Computed values

When CsRb2RhO4 (space group I-4m2) is calculated with SevenNet-0 (machine-learned potential), the average volume per atom is 22.5 Å^3/atom. We ran HSE06 on Ni5BiIn9 (space group P31m) and found that its average volume per atom is 19.9 Å^3/atom. When TiNbW2Al12 (space group Pmmm) is calculated with PET-OMAD-S (machine-learned potential), the Voigt–Reuss–Hill shear modulus is 82.72 GPa, the Young's modulus (Voigt–Reuss–Hill average) is 204.0 GPa, the ν_VRH is 0.233, the longitudinal sound velocity v_l (polycrystalline) is 6.464 km/s, the isotropic aggregate V_S is 3.813 km/s and the θ_D from the mean sound velocity is 508.0 K. When C6F8O4 (space group P-1) (at p = 3 GPa) is calculated with rVV10, the calculated band gap is 2.95 eV. We ran LAK on PbSi4O9 (space group P-6c2) and found that its electron effective mass m* is 0.96 m_e. We ran PBEsol on ZrSi4C4Sn (space group Cm) and found that its mass density is 4.497 g/cc, its mean nearest-neighbour distance is 1.940 Å, its lattice constant a is 10.22 Å, its cell length b is 3.151 Å, its c is 8.497 Å and its ∠(a, c) of the conventional cell is 91.81 degrees. When ZrTiVN3 (space group P3m1) (+2.4% (0001) biaxial strain) is calculated with r2SCAN, the average volume per atom is 10.3 Å^3/atom. We ran HSE06 on Nb6Pd3Au (space group Amm2) and found that its ΔH_f is -0.31 eV per atom. We ran r2SCAN on a sheet of GeScGaTe4 and found that its calculated band gap is 0.00 eV. We ran PBEsol on HfInS2 (space group R-3m) and found that its bulk modulus B is 43 GPa. We ran optB86b-vdW on NaHSe (space group P21/m) (shear strain of +1.5% between the [001] and [010] directions) and found that its electron effective mass m* is 0.27 m_e. When Ba2Pb4TiO8 (space group I4/mmm) is calculated with HLE16, the median optical transition energy E_med is 5.115 eV. We ran r2SCAN-L on L10 NiPt (space group P4/mmm) (+2.4% biaxial strain in the (100) plane) and found that its magnetic moment per atom is 0.56 Bohr magnetons per atom. Experiment gives unstrained NiPt (disordered, Fm-3m) a saturation moment per atom of 0.25 μB (disordered, vibrating sample magnetometer). We ran HSE06 on In4Te3 (space group Pnnm) and found that its calculated E_g (direct) is 0.519 eV. In experiments on it, the band gap is 0.48 eV (In4Se3 type, orthorhombic, direct). When AuSnSb (space group P213) (+1% (001) biaxial strain) is calculated with HSE06, the electronic DOS in a window of about ±0.4 eV centered on the Fermi energy is 0.301 states/eV per atom. We ran r2SCAN on HfTi2VO8 (space group C222) and found that its maximum spin magnetic moment on a single atom is 0.938 μ_B. We ran LDA on Ta2NbGe2 (space group P4/mbm) and found that its electronic DOS in a window of about ±0.2 eV centered on the Fermi energy is 0.621 states/eV per atom. We ran HSEsol on Bi2RuAlO6 (space group R-3) (+1% (0001) biaxial strain) and found that its magnetic moment per atom is 0.10 Bohr magnetons per atom. When Ti4AgAl5 (space group P4/mmm) is calculated with sX-LDA, the electronic DOS in a window of about ±0.2 eV centered on the Fermi energy is 0.468 states/eV per atom. When RbKS5 (space group Cm) (constrained to the RbKSe5 lattice) is calculated with PBEsol, the calculated E_g (direct) is 1.184 eV. When Sn2MnSe3S3 (space group Cm) is calculated with rVV10, the average volume per atom is 23.7 Å^3/atom. When In2Ga4TeS3Se2 (space group Cm) (+4.5% shear strain between [010] and [001]) is calculated with r2SCAN+D3(BJ), the electron effective mass m* is 0.27 m_e. We ran r2SCAN on MgZn6S6Se (space group R3m) and found that its ΔH_f is -1.05 eV per atom. We ran HSE06 on Ge2Pb3ZnO6 (space group P4mm) (remark: doubtful: it includes the strain energy of another functional's geometry) and found that its ΔH_f is -0.97 eV per atom.